According to HSE, P substituting for N in LaNiN (space group P42/mmc) (1 in 8) has a substitution energy E_sub of 0.87 eV.

According to optB88-vdW, neutral silver on the platinum site in Mo9Pt2Ag (space group #10) (24-atom cell, μ_i = μ_i(pure element)) (remark: doubtful: it includes the strain energy of another functional's geometry) has a defect formation enthalpy ΔH_f of 2.26 eV.

According to r²SCAN, a gallium dopant on an aluminum site (next to 12 Al) in Cu2Al5 (space group #166) (1 in every 35 substituted) has a lattice parameter a of 2.786 Å, a c of 45.22 Å, an average of the 12 shortest interatomic distances from the doping site of 2.815 Å and a per-atom volume change ΔV/V_0 of 0.058 %.

According to r²SCAN+SOC, the Hf6Si2P (10-10) surface (space group #189) (18.6 Å thick) has an electronic density of states near the Fermi level (within about 0.2 eV) of 0.505 states/eV per atom.

At the HSE level, a neutral Zn vacancy (next to 10 Pt and 2 Zn) in Pt5Zn3 (space group Cmmm) (32-atom cell) shows an electronic density of states near the Fermi level (within about 0.4 eV) of 0.414 states/eV per atom.

According to LDA, a neutral bromine monovacancy (site 1 of 3) in PbGe2Br6 (space group #166) (36-atom cell, μ_i = μ_i(pure element)) (remark: doubtful: it includes the strain energy of another functional's geometry) has a defect formation enthalpy ΔH_f of 3.42 eV.

According to r²SCAN+rVV10, an isolated sheet of MnCoTe2 (space group #115) (layer count 2) has an electronic density of states near the Fermi level (within about 0.2 eV) of 0.511 states/eV per atom, a spin polarization around the Fermi energy of 1.88 % and a maximum site-projected spin moment of 3.821 μ_B.

At the SOGGA level, a manganese dopant on a tungsten site (next to 8 W) in NbW3Mo2 (space group #123) (1 in every 12 substituted) (remark: doubtful: it includes the strain energy of another functional's geometry) shows a substitution energy E_sub of 0.79 eV.